Computed values

Compound	System	Functional	Remark	Result
bare α-Al2O3(0001)	W atom (bonded to O and 4 Cl, and to O of the surface) of intact adsorbed WOCl4, coverage 0.73 per nm²	PBEsol ΔSCF on r2SCAN+rVV10 geometries	not checked against measurements; partly dissociated, with a bond stretched by over 18%; at best metastable, as a reacted form is lower; a bond of the surface opens; less sure, as electrons probably drifted into a level that the hole pulls down; less sure for a transition metal in a compound	W 4f7/2 XPS chemical shift with respect to W bound to O and 4 Cl in gas-phase WOCl₄ -1.67 eV
GaAs(110) with one OH adsorbed at each top-layer Ga site and one H at each top-layer As site	W atom (in F5W; bonded to 5 F, and to O of the surface) of the adsorbed product of the step O-H* + WF6 → O-WF5* + HF, at a coverage of 0.74/nm²	HSE06 ΔSCF on r2SCAN+rVV10 geometries	not checked against measurements; the surface is metastable, as it has a lower form; the product may have lower forms; less sure, as electrons probably drifted into a level that the hole pulls down; less sure for a transition metal in a compound	W 4f7/2 CLS relative to W coordinated to 6 F in an isolated WF₆ molecule -4.70 eV
(1̄11)-oriented monoclinic HfO₂ after surface hydroxylation (2.3 × 10¹⁴ terminal and 2.3 × 10¹⁴ bridging OH groups/cm²)	W atom (in Cl5W; bonded to 5 Cl, and to O of the surface) of reacted WCl6 (split into Cl5W (on Hf and O) and Cl (on Hf)), at a coverage of 0.76/nm²	HSE06 ΔSCF on r2SCAN+rVV10 geometries	not checked against measurements; other products may be lower; less sure, as electrons probably drifted into a level that the hole pulls down; less sure for a transition metal in a compound	W 4f7/2 CLS relative to W coordinated to 6 Cl in an isolated WCl₆ molecule -2.00 eV
am-InGaZnO₄ with a surface OH concentration of 6.9 per nm²	W atom (in F4W; bonded to 4 F, and to 2 O of the surface) of the adsorbed product of the step O-H* + O-WF5* → (O)2WF4* + HF (earlier: WF6 binds at O-H and loses F as HF), at a coverage of 0.86/nm²	PBEsol ΔSCF on r2SCAN+rVV10 geometries	not checked against measurements; one small patch, and a learned potential made the glass; the surface is metastable, as it has a lower form; the product may have lower forms; less sure, as electrons probably drifted into a level that the hole pulls down; less sure for a transition metal in a compound	W 4f7/2 CLS relative to W coordinated to 6 F in an isolated WF₆ molecule -4.15 eV
clean Mo(110) surface	W atom (in Cl2W; bonded to 2 Cl, and to 4 Mo of the surface) of reacted WCl6 (split into Cl2W (on Mo) and 4 × Cl (on Mo)), at a coverage of 0.89/nm²	PBEsol ΔSCF on r2SCAN+rVV10 geometries	not checked against measurements; other products may be lower; less sure for a transition metal in a compound	work-function-corrected W 4f7/2 binding energy shift vs. W with 6 bonded Cl neighbours in WCl₆ vapour (Φ of the adsorbate-free surface added) -6.71 eV